Simulation summary

Compound & Case & Theory & Remark & Thermochemical threshold E$_{th}$(0 K) [eV] \\
\hline
dissociative ionization of gas-phase YI$_3$ by electron impact to give YI$_2$⁺ + I + 2e⁻ & - & ωB97M-V//ωB97X-D3(BJ) & not checked against measurements & 10.32 \\
the gas-phase dissociative ionization e⁻ + SiN → Si⁺ + N + 2 e⁻ & parent molecule: silicon mononitride & r²SCAN-D4//ωB97X-D3(BJ) & not checked against measurements & 12.82 \\
the gas-phase dissociative electron attachment e⁻ + RhF2(OH) → RhF2⁻ + OH & - & CCSD(T)//ωB97X-D3(BJ) & not checked against measurements & -0.62 \\
the gas-phase dissociative ionization e⁻ + InCl3(OMe2) → InCl2(OMe2) + Cl⁺ + 2 e⁻ & - & PBE0-D3(BJ)//ωB97X-D3(BJ) & not checked against measurements & 16.86 \\
gas-phase ion-pair formation e⁻ + AcOMe → CH3OCO⁺ + CH3⁻ + e⁻ & parent molecule: methyl acetate & ωB97M-V//ωB97X-D3(BJ) & not checked against measurements & 11.33 \\
the gas-phase dissociative ionization e⁻ + Ir(allyl) → Ir⁺ + allyl + 2 e⁻ & - & CCSD(T)//ωB97X-D3(BJ) & not checked against measurements; a large triples correction; includes a large, rough spin-orbit shift; a ground state's spin is unsure & 11.94 \\
gas-phase DEA process e⁻ + V(NH$_2$) → V + NH$_2$⁻ & - & PBE0-D3(BJ)//ωB97X-D3(BJ) & not checked against measurements; a ground state's spin is unsure & 3.25 \\
the gas-phase dissociative electron attachment e⁻ + CuO2 → CuO⁻ + O & - & B2GP-PLYP-D3(BJ)//ωB97X-D3(BJ) & not checked against measurements; the double hybrid and the other functionals disagree; a ground state's spin is unsure & -0.29 \\
the gas-phase dissociative electron attachment e⁻ + BH2(NH2) → BH(NH2)⁻ + H & - & B2GP-PLYP-D3(BJ)//ωB97X-D3(BJ) & not checked against measurements & 4.71 \\
dissociative ionization of gas-phase YFCl$_2$ by electron impact to give YCl$_2$⁺ + F + 2e⁻ & - & PBE0-D3(BJ)//ωB97X-D3(BJ) & not checked against measurements & 13.21 \\
the gas-phase dissociative ionization e⁻ + SnH3(OH) → SnH3 + OH⁺ + 2 e⁻ & - & ωB97M-V//ωB97X-D3(BJ) & not checked against measurements & 16.80 \\
dissociative ionization of gas-phase FeOCl$_2$ by electron impact to give FeCl$_2$⁺ + O + 2e⁻ & - & B2GP-PLYP-D3(BJ)//ωB97X-D3(BJ) & not checked against measurements; the double hybrid and the other functionals disagree; spin-contaminated & 11.58 \\
gas-phase electron-impact dissociative ionization TiO + e⁻ → O⁺ + Ti + 2e⁻ & - & ωB97M-V//ωB97X-D3(BJ) & not checked against measurements; a ground state's spin is unsure & 20.29 \\
process e⁻ + Sb(CF$_3$)$_2$ → Sb(CF$_3$) + CF$_3$⁻ (dissociative attachment, gas phase) & - & ωB97M-V//ωB97X-D3(BJ) & not checked against measurements & 0.41 \\
the gas-phase dissociative electron attachment e⁻ + YI2 → YI⁻ + I & - & ωB97M-V//ωB97X-D3(BJ) & not checked against measurements; includes a large, rough spin-orbit shift & 2.67 \\
gas-phase ion-pair formation e⁻ + GeEt4 → GeEt3⁺ + C2H5⁻ + e⁻ & - & B2GP-PLYP-D3(BJ)//ωB97X-D3(BJ) & not checked against measurements & 9.62 \\